DFT results

| Crystal | Symmetry | Method | Result |
|---|---|---|---|
| Pb2SnSr3Ba3Ge3 | C2 | r2SCAN meta-GGA | mean separation ⟨d⟩ between tin and its 2 closest neighbors 2.814 Å; mean separation ⟨d⟩ between lead and its 2 closest neighbors 2.897 Å |
| SnSiS2Te2 | P21 | r²SCAN+D3(BJ) | mean separation ⟨d⟩ between tin and its 2 closest neighbors 2.449 Å |